DFT results

1. Ga5InS8 (#10): PET-OMat-S (machine-learned potential) (remark: doubtful: it includes the strain energy of another functional's geometry) excess enthalpy over a mechanical mixture of R-3m In3S4 and R-3m Ga3S4 10.73 meV atom⁻¹